{"compound": "rhombohedral LaFeTh2O6", "space_group": "No. 166", "method": "r2SCAN+U", "formation enthalpy [eV per atom]": -3.54}
{"compound": "trigonal Cs2Pb4O7", "space_group": "No. 147", "method": "r2SCAN", "formation enthalpy [eV per atom]": -1.14}
{"compound": "monoclinic NaTa3BS4", "space_group": "No. 6", "system": "NSP calculation", "method": "r2SCAN", "formation enthalpy [eV per atom]": -1.23}
{"compound": "hexagonal RbSrCoH6", "space_group": "No. 186", "method": "PBE", "formation enthalpy [eV per atom]": -0.34}
{"compound": "triclinic NaFe4S4", "space_group": "No. 1", "method": "r2SCAN+rVV10", "formation enthalpy [eV per atom]": -0.63}
{"compound": "tetragonal Li2MnF6", "space_group": "No. 136", "method": "PBE", "formation enthalpy [eV per atom]": -2.68}
{"compound": "monoclinic Cs3H2PO3(HPO3)", "space_group": "No. 8", "method": "r2SCAN", "formation enthalpy [eV per atom]": -1.88}
{"compound": "triclinic TlScAlF7", "space_group": "No. 2", "system": "NSP calculation", "method": "r2SCAN+rVV10", "formation enthalpy [eV per atom]": -3.69}
{"compound": "Hg2RhTaO6", "space_group": "C2", "method": "r2SCAN", "formation enthalpy [eV per atom]": -1.35}
{"compound": "orthorhombic LiZnCl3", "space_group": "No. 36", "method": "r2SCAN+rVV10", "formation enthalpy [eV per atom]": -1.70}
{"compound": "rhombohedral GdAlO3", "space_group": "No. 167", "measured": "GdAlO3 (perovskite, Pnma): formation enthalpy = -1785 kJ/mol (298 K)", "method": "PBE", "formation enthalpy [eV per atom]": -3.23}
{"compound": "monoclinic SrLaFeGeO6", "space_group": "No. 8", "method": "r2SCAN+U", "formation enthalpy [eV per atom]": -2.71}
{"compound": "trigonal BeC4O", "space_group": "No. 156", "method": "PBE", "formation enthalpy [eV per atom]": -0.38}
{"compound": "orthorhombic KFeZnP2", "space_group": "No. 66", "method": "r2SCAN", "formation enthalpy [eV per atom]": -0.49}
{"compound": "rhombohedral Mg2Ru5Sb3", "space_group": "No. 166", "method": "r2SCAN", "formation enthalpy [eV per atom]": -0.21}
{"compound": "Na2PtPb4", "space_group": "P4/mmm", "method": "r2SCAN", "formation enthalpy [eV per atom]": -0.22}